[r²SCAN] Sr3Pt3In (C2/m): energy of formation = -0.9 eV per atom